Calculated properties

Calculations on a (11-20) film of V3PO7 (about 8 Å thick (on the ordered crystal's own axes), with Ti for the outermost V) with r2SCAN yield an electron affinity of 5.5 eV.
With WC, we obtain for the (100) face of antimony oxysulfide [Cmc2_1] (3.9-Å-thick slab) (remark: doubtful: the cells may differ in a second way, such as a distortion that only some of them made, so their differences needn't come from the stated change) an electron affinity of 3.7 eV.
Calculations on the (100) surface of Mg2CdS2Se [Cmc21] (18.5 Å film) with HSE06 yield an electron affinity of 3.3 eV.
With HSE06, we obtain for a sheet of NiTa2F12 [P-1] (1 layer) an electron affinity of 3.9 eV.
Calculations on a slab model of the (001) surface of ordered Sc0.5Al0.5N (thickness ≈ 8 Å, indexed as {100} in the underlying cubic cell) with PBEsol yield an electron affinity of 2.4 eV.
Calculations on the (11-20) face of ordered Cd0.8Zn0.2S0.8Se0.2 [R3m] (8.2-Å-thick slab) with PBEsol yield an electron affinity of 4.3 eV.
Calculations on a 2D sheet of scandium(III) sulfide with PBEsol yield an electron affinity of 5.1 eV.
Calculations on the (010) face of Al1 In1 Te3 [P2_1/c] (16.2-Å-thick slab) with r2SCAN (remark: doubtful: the cells may differ in a second way, such as a distortion that only some of them made, so their differences needn't come from the stated change) yield an electron affinity of 4.6 eV.
With EV93, we obtain for a sheet of NpSeO5 [P21/m] (2 layers) (remark: doubtful: the result may owe much to the strain of another method's geometry) an electron affinity of 5.4 eV.
With PBEsol, we obtain for the (11-20) face of K1 O2 Sc1 [P6_3/mmc] (6.4-Å-thick slab) an electron affinity of 1.0 eV.
With HISS, we obtain for the (010) surface of Sc2Se3 [P21/m] (13.3 Å film) an electron affinity of 4.1 eV.
Calculations on the (010) face of copper(III) oxide [Fdd2] (14.9-Å-thick slab) with HLE16 yield an electron affinity of 8.5 eV.
Calculations on the (001) surface of CdAs2 [P41212] (15.4 Å film) with TASK yield an electron affinity of 2.7 eV.
With r2SCAN+rVV10, we obtain for the (110) face of Cr1 Mg2 N4 Sr1 [Pmn2_1] (8.8-Å-thick slab) an electron affinity of 1.0 eV.
Calculations on a 2D sheet of ordered In0.875Ga0.125Se0.625S0.375 [Pm] (2L) with HISS (remark: doubtful) yield an electron affinity of 4.1 eV.
Calculations on the (001) face of K1 O6 Sc1 Ti2 [C2/c] (11.7-Å-thick slab) with EV93 yield an electron affinity of 2.2 eV.
Calculations on a 2D sheet of Br1 Ga1 S1 [Pmn2_1] (2L) with SCAN yield an electron affinity of 4.2 eV.
Calculations on the (110) face of Ba3 N2 O1 Zn1 [P4/mmm] (14.4-Å-thick slab) with r2SCAN yield an electron affinity of 1.8 eV.
With PBEsol, we obtain for the (010) face of ordered In0.8Al0.2P0.4Sb0.6 [Imm2] (8.8-Å-thick slab) an electron affinity of 4.1 eV.
Calculations on the (010) surface of InGa3N2Sb2 [Cm] (7.6 Å film) with HSE06 yield an electron affinity of 3.8 eV.
With HSE06+D3, we obtain for a sheet of Sn2TeS6 [P-31m] (4 layers) an electron affinity of 4.8 eV.
With r2SCAN, we obtain for the (010) face of Pb1 Sn2 Te3 [Immm] (12.7-Å-thick slab) an electron affinity of 3.4 eV.
Calculations on a slab model of the (11-20) surface of In2 O6 Sn1 Sr1 (approximately 11 Å thick, indexed in the unit cell of the ordered structure) with PBEsol yield an electron affinity of 4.7 eV.
Calculations on a slab model of the (001) surface of strontium nitride fluoride (around 13 angstroms thick, outermost fluorine swapped out for chlorine) with HISS+SOC yield an electron affinity of 1.3 eV.